We ran hybrid DFT (HSE06) on Ga2AlB2P5 (Cm) (remark: doubtful: it includes the strain energy of another functional's geometry) and found that its alloy formation enthalpy from the Cm parent compounds Ga2Al3P5 and Ga2B3P5 is 55.68 meV/atom.